Simulation summary

## Zr(NEtMe)4 adsorbed on Ge(100)-(2×1), with one OH and one H on each dimer, and every OH on the same side of the row, coverage 0.39 per nm², intact
r²SCAN+rVV10 results
remark: at best metastable, as a reacted form is lower in r2SCAN+rVV10
slab deformation energy: 0.18 eV
adsorbate distortion energy: 0.63 eV
interaction energy between the deformed adsorbate and the deformed surface: -2.12 eV
dispersion component of the adsorption energy from the nonlocal correlation functional: -0.76 eV

## AsH$_{3}$ on an initially clean (100) surface of Si$_{0.5}$Ge$_{0.5}$ with tilted (buckled) dimers in a p(2×2) arrangement, coverage 0.82 per nm², intact
r²SCAN+rVV10 results
remark: one random arrangement of the alloy; at best metastable, as a reacted form is lower in r2SCAN+rVV10
slab deformation energy: 0.17 eV
adsorbate distortion energy: 0.17 eV
interaction energy between the deformed adsorbate and the deformed surface: -1.32 eV
dispersion component of the adsorption energy from the nonlocal correlation functional: -0.18 eV
ΔZPE of adsorption: 0.06 eV
largest harmonic wavenumber of the adsorbed species: 2267 cm-1

## methanol adsorbed on clean Re(0001), coverage 0.95 per nm², intact
r²SCAN+rVV10 results
slab deformation energy: 0.05 eV
adsorbate distortion energy: 0.02 eV
interaction energy between the deformed adsorbate and the deformed surface: -0.96 eV
dispersion component of the adsorption energy from the nonlocal correlation functional: -0.26 eV
ΔZPE of adsorption: 0.05 eV
largest harmonic wavenumber of the adsorbed species: 3695 cm-1

## Si(100)-(2×1) with one NH$_{2}$ and one H on each dimer (NH$_{2}$ all on the same side of the row) and adsorbed C$_{2}$H$_{6}$, coverage 0.85 per nm², intact
r²SCAN+rVV10 results
slab deformation energy: 0.00 eV
adsorbate distortion energy: 0.00 eV
interaction energy between the deformed adsorbate and the deformed surface: -0.22 eV
dispersion component of the adsorption energy from the nonlocal correlation functional: -0.14 eV